Computed values

Within SevenNet-0 (machine-learned potential), W8CoCuSi2 (P422) (remark: without LO-TO splitting) is found to have a highest Γ-point phonon frequency of 466 cm⁻¹.
Al2NP (P3m1) (-0.5% biaxial strain in the (0001) plane) was studied in PBEsol (remark: without LO-TO splitting), where its highest Γ-point phonon frequency equals 645 cm⁻¹.
Within PBE, Ru3Ag intermetallic (Cmmm) (remark: without LO-TO splitting) is found to have a highest Γ-point phonon frequency of 243 cm⁻¹.
Li3PS4 (I-42m) (at 5 GPa) was studied in PBEsol (remark: without LO-TO splitting), where its highest Γ-point phonon frequency equals 558 cm⁻¹.
Within MACE-MPA-0 (machine-learned potential), cadmium antimonide (Cd7Sb) (P4/mmm) (remark: without LO-TO splitting) is found to have a highest Γ-point phonon frequency of 106 cm⁻¹.
1T-PtSe2 (P-3m1) (at 0.5 GPa) was studied in PBE+D3(BJ) (remark: without LO-TO splitting), where its highest Γ-point phonon frequency equals 217 cm⁻¹.
Within MACE-MPA-0+D3(BJ) (machine-learned potential), TiSiN2O (Cc) (+2.4% biaxial strain in the (001) plane) (remark: doubtful: it relaxed to a cell whose proportions differ from the given one's by over 8%; without LO-TO splitting) is found to have a highest Γ-point phonon frequency of 863 cm⁻¹.
cadmium mercury sulfide (CdHgS2) (P-4m2) (+2% uniaxial strain along [110], other dimensions held) was studied in Stillinger-Weber (force field) (remark: without LO-TO splitting), where its highest Γ-point phonon frequency equals 362 cm⁻¹.
Within PBEsol, hcp Hf (P63/mmc) (-1.5% biaxial strain in the (10-10) plane) (remark: without LO-TO splitting) is found to have a highest Γ-point phonon frequency of 120 cm⁻¹.
Within PBEsol, Rb4GaTaF12 (P-3m1) (remark: without LO-TO splitting) is found to have a highest Γ-point phonon frequency of 672 cm⁻¹.
HfGeSi2O8 (P3m1) was studied in MACE-MPA-0 (machine-learned potential) (remark: without LO-TO splitting), where its highest Γ-point phonon frequency equals 1139 cm⁻¹.
Within MACE-MPA-0 (machine-learned potential), tantalum vanadium carbide (TaVC2) (P-6m2) (remark: without LO-TO splitting) is found to have a highest Γ-point phonon frequency of 575 cm⁻¹.
Within GFN1-xTB (tight binding), titanium sulfide (TiS2) (P-3m1) (+0.5% biaxial strain in the (0001) plane) (remark: doubtful: it relaxed to a cell whose proportions differ from the given one's by over 8%; without LO-TO splitting) is found to have a highest Γ-point phonon frequency of 310 cm⁻¹.
SiSn (Pmma) was studied in GFN1-xTB (tight binding) (remark: without LO-TO splitting), where its highest Γ-point phonon frequency equals 465 cm⁻¹.
Within PET-OMat-S (machine-learned potential), GeS (R3m) (remark: without LO-TO splitting) is found to have a highest Γ-point phonon frequency of 220 cm⁻¹.
magnesium copper oxide (MgCuO2) (P-6m2) was studied in MACE-MPA-0 (machine-learned potential) (remark: without LO-TO splitting), where its highest Γ-point phonon frequency equals 496 cm⁻¹.